## hexagonal GeSb2Te4(10-11), film 11.2 angstroms in thickness
PBEsol results
electronic density of states near the Fermi level (within about 0.2 eV): 0.436 states/eV per atom

## LaFe2P2, (101) film, about 7 Å thick (on the ordered crystal's own axes), with Bi for the outermost P
PBEsol results
electronic density of states near the Fermi level (within about 0.2 eV): 0.663 states/eV per atom
spin polarization around the Fermi energy: -34.71 %
maximum local spin moment: 1.977 Bohr magnetons

## WMoSi4(110) (Imma), film 7.8 angstroms in thickness
r2SCAN+SOC results
electronic density of states near the Fermi level (within about 0.2 eV): 0.398 states/eV per atom

## FeTi2S4(001) (C2/m), film 5.1 angstroms in thickness
PBEsol results
remark: doubtful
electronic density of states near the Fermi level (within about 0.2 eV): 0.699 states/eV per atom

## WCrSi4 (C2/m)
rev-vdW-DF2 results
electronic density of states near the Fermi level (within about 0.2 eV): 0.121 states/eV per atom

## BaSr4(10-11) (R-3m), film 10.9 angstroms in thickness
rev-vdW-DF2 results
electronic density of states near the Fermi level (within about 0.2 eV): 1.413 states/eV per atom

## bct Sn(101) (I4/mmm), film 11.0 angstroms in thickness
PBE+SOC results
remark: doubtful
electronic density of states near the Fermi level (within about 0.2 eV): 0.607 states/eV per atom

## AgPb(110) (Pm-3m), film 7.8 angstroms in thickness
r2SCAN results
electronic density of states near the Fermi level (within about 0.2 eV): 0.483 states/eV per atom

## SrSnP, (100)-oriented film, roughly 9 angstroms thick, using the ordered phase's crystallographic axes, outermost tin atoms replaced by gallium
PBEsol results
remark: doubtful
electronic density of states near the Fermi level (within about 0.2 eV): 0.268 states/eV per atom

## 1T-CoTe2, nanosheet, 2L
PBE+D2 results
electronic density of states near the Fermi level (within about 0.2 eV): 0.618 states/eV per atom

## NbNi3(100) (Pmmn), film 8.4 angstroms in thickness
r2SCAN+rVV10 results
electronic density of states near the Fermi level (within about 0.2 eV): 0.716 states/eV per atom

## CrTe, (10-10)-oriented film, thickness ≈ 10 Å
PBE results
electronic density of states near the Fermi level (within about 0.2 eV): 0.574 states/eV per atom
spin polarization around the Fermi energy: 33.00 %
maximum local spin moment: 3.328 Bohr magnetons

## fcc Pd(001), film 11.7 angstroms in thickness
r2SCAN results
electronic density of states near the Fermi level (within about 0.2 eV): 2.008 states/eV per atom

## InGa3C3(11-20) (P-6m2), film 5.2 angstroms in thickness
WC results
electronic density of states near the Fermi level (within about 0.2 eV): 0.442 states/eV per atom

## PdHg, (110)-oriented film, about 11 Å thick, with iron in place of the outermost mercury
PBE results
remark: doubtful
electronic density of states near the Fermi level (within about 0.2 eV): 0.857 states/eV per atom

## ThSbTe(100) (P4/nmm), film 10.9 angstroms in thickness
r2SCAN results
electronic density of states near the Fermi level (within about 0.2 eV): 0.427 states/eV per atom